First-principles data

YCu2Al9 in I41/amd was studied in r²SCAN, where its EFG tensor eigenvalue Vzz for Y equals -1.27 ×10²¹ V/m², its electric field gradient asymmetry η at the yttrium nucleus equals 0.00, its EFG tensor eigenvalue Vzz for Cu equals -1.01 ×10²¹ V/m², its electric field gradient asymmetry η at the copper nucleus equals 0.34, its Cu NQCC (absolute value) equals 5.39 MHz and its highest nuclear quadrupole resonance frequency of copper equals 2.75 MHz.